DFT results

HSE06-D3(BJ)//r2SCAN+rVV10 gives the reaction MoOF3* + H2 → MoHOF2* + HF on methylated amorphous SiO2 (a model of SiOCH), with 2.8 Si-CH3 and 1.4 OH per nm², carrying the product of O-H* + MoOF4 → O-MoOF3* + HF (1.45 nm² cell) (remark: not checked against measurements; one patch of a glass that a learned potential made; the reference surface relaxed to a lower form; the slab may have a lower form) an activation barrier relative to the adsorbed state of 1.60 eV, an energy of the transition state with respect to the separated reactants of 1.49 eV, an energy of the adsorbed products relative to the separated reactants of 0.48 eV, an overall reaction energy, separated reactants to separated products of 1.01 eV and an energy cost of desorbing the volatile by-product of 0.53 eV. RPBE//r2SCAN+rVV10 gives the reaction PCl2* → PCl* + Cl* (decomposition of an adsorbed fragment; the group's Cl moves to a surface Si atom that is two bonds from its site, and its P atom bonds to a surface Si atom that is two bonds from its site) at the two atoms of one dimer (Si-PCl2 and Si-Cl) on otherwise bare Si(001)-(2×1) (surface cell area 2.36 nm²) (remark: r2SCAN+rVV10 missed its lab check on barriers; a bare dimer is flat rather than buckled in some state) an E_a of 0.28 eV and a backward reaction barrier of 1.02 eV.